compound  space group  system  functional  remark  result
Ba2VO(PO4)2  C2/c  (110) surface, ending in O over O and BaO, from the bulk band edges  HSE06  -  ionization energy 6.17 eV
MoNF3  P-1  -  r²SCAN+rVV10  -  formation energy -2.02 eV per atom
Sc4SbTe4  C2/m  (31-2) slab, Sc4SbTe4 termination above Sc4SbTe4  r²SCAN+rVV10  -  surface energy 0.55 J/m²
K2GeAs2  Ibam  self-trapped hole  r²SCAN+rVV10  no self-trapped carrier was found  trapping energy 0.00 eV
Sr2P6O17  P21  (001) surface, ending in O over PO3 (out of PO4), half a plane of P, O (out of PO4) and Sr, from the bulk band edges  r2SCAN  -  ionization energy 7.96 eV
SrTiO3  R-3c  strontium interstitial (Sr_i)  HSE06  By its imaginary polar vibration the perfect crystal would distort at 0 K, and these numbers are for the undistorted form  transition level above valence band (+2/+1) 3.40 eV; transition level below conduction band (+2/+1) 0.00 eV; transition level above valence band (+1/0) 3.40 eV; transition level below conduction band (+1/0) 0.00 eV
BaMg3TiN4  Cm  missing titanium atom (v_Ti)  r²SCAN with HSE06 band edges  further charges may be stable  transition level above valence band (-3/-4) 2.37 eV; transition level below conduction band (-3/-4) 0.96 eV
Mg4TiN4  P-1  self-trapped electron  r2SCAN  no self-trapped carrier was found  trapping energy 0.00 eV
SrZnF4  I41/a  Sr vacancy  r²SCAN with HSE06 band edges  -  emission width at 300 K (electron capture at charge -1) 1.02 eV
orthorhombic MgSiN2  -  silicon-on-magnesium antisite defect (Si_Mg)  r²SCAN with HSE06 band edges  -  emission width at 300 K (hole capture at charge 0) 0.76 eV
Fe5B2P  I4/mcm  (001) slab, 2 Fe termination above FeB2  r2SCAN  -  work function 4.18 eV
2H-MoS2  P6_3/mmc  platinum-for-molybdenum substitution (Pt_Mo)  HSE06  -  transition level above valence band (+1/0) 0.02 eV; transition level below conduction band (+1/0) 1.43 eV; transition level above valence band (0/-1) 0.69 eV; transition level below conduction band (0/-1) 0.77 eV; transition level above valence band (-1/-2) 1.45 eV; transition level below conduction band (-1/-2) 0.01 eV
beta-Ca2SiO4  P21/c  Nd on Ca's site, site 4e at 0.02 0.0 0.3  HSE06  4f levels left out  transition level above valence band (+1/0) 5.82 eV; transition level below conduction band (+1/0) 0.83 eV; transition level above valence band (0/-1) 6.23 eV; transition level below conduction band (0/-1) 0.41 eV
Nb2O3  R-3  (01-12) slab, NbO (out of NbO2) termination above O (out of NbO2) and NbO, from the bulk band edges  r2SCAN  -  electron affinity 3.11 eV
V2O5  Cmcm  molybdenum-for-vanadium substitution (Mo_V)  HSE06  -  transition level above valence band (+1/0) 2.88 eV; transition level below conduction band (+1/0) 0.82 eV
2H-WS2  P63/mmc  C on S's site next to interstitial H  HSE06  -  net spin moment (charge -1) 0 μB